argutite (germanium dioxide), substitutional molybdenum on the germanium site, charge +1, spin 1/2, about D2h symmetry, nucleus: Ge with 6 O at 1.87 to 1.94 Å, 3.47 Å from the atom with the most spin, mean of 4 alike; r2SCAN on HSE06 geometries; ⁷³Ge quadrupolar coupling constant 17.2 MHz; site spin magnetisation (Voronoi-cell integration) 0.005 electrons